* TiN(100) (clean surface), reaction MoCl5 → MoCl4* + Cl* at a full inhibitor layer of iodoethane (bound by EtI → C2H5* + I*; 1.7 per nm²), 1.78 nm² surface unit cell: r²SCAN+rVV10 (remark: its electronic state is in doubt; the inhibitors move aside, over an unknown barrier) Bader charge of the reacting Ti atom at the transition state 1.80 e, Bader charge of the reacting Mo atom at the transition state 1.43 e, Bader charge of the reacting Cl atom at the transition state -0.65 e